Computed values

* BaLaY<sub>3</sub>Si<sub>3</sub>O<sub>13</sub> (No. 173), temperature: 300: hybrid DFT (HSE06) lattice thermal conductivity in HSE06 at 300 K in the best direction 1.74 W/(m K), mean lattice thermal conductivity with one isotope of each element at 300 K by the Boltzmann equation in HSE06 1.66 W/(m K), share of the heat-carrying phonons' scattering that is by four-phonon collisions at 300 K by the Boltzmann equation in HSE06 9.9 %, free path beyond which half of the heat is carried at 300 K by the Boltzmann equation in HSE06 20.2 nm, lattice thermal conductivity along a at 300 K by the Boltzmann equation in HSE06 1.74 W/(m K), lattice thermal conductivity along b at 300 K by the Boltzmann equation in HSE06 1.74 W/(m K)
* TlBaMg<sub>3</sub>V<sub>3</sub>O<sub>12</sub> (No. 15): hybrid DFT (HSE06) lattice thermal conductivity in HSE06 at 300 K in the best direction 1.30 W/(m K)
* Mg3V2O8 (R-3m): hybrid DFT (HSE06) lattice thermal conductivity in HSE06 at 300 K in the best direction 8.38 W/(m K)
* Ga₂La₂PbSrO₈ (P2₁), temperature: 300: hybrid DFT (HSE06) lattice thermal conductivity in HSE06 at 300 K in the best direction 1.16 W/(m K), mean lattice thermal conductivity with one isotope of each element at 300 K by the Boltzmann equation in HSE06 1.13 W/(m K), share of the heat-carrying phonons' scattering that is by four-phonon collisions at 300 K by the Boltzmann equation in HSE06 12.9 %, free path beyond which half of the heat is carried at 300 K by the Boltzmann equation in HSE06 15.5 nm, lattice thermal conductivity along a at 300 K by the Boltzmann equation in HSE06 1.11 W/(m K), lattice thermal conductivity along b at 300 K by the Boltzmann equation in HSE06 1.13 W/(m K)
* BaLaGaO<sub>4</sub> (No. 19), temperature: 300: hybrid DFT (HSE06) lattice thermal conductivity in HSE06 at 300 K in the best direction 1.84 W/(m K), mean lattice thermal conductivity with one isotope of each element at 300 K by the Boltzmann equation in HSE06 1.78 W/(m K), share of the heat-carrying phonons' scattering that is by four-phonon collisions at 300 K by the Boltzmann equation in HSE06 8.2 %, free path beyond which half of the heat is carried at 300 K by the Boltzmann equation in HSE06 19.4 nm, lattice thermal conductivity along a at 300 K by the Boltzmann equation in HSE06 1.70 W/(m K), lattice thermal conductivity along b at 300 K by the Boltzmann equation in HSE06 1.84 W/(m K)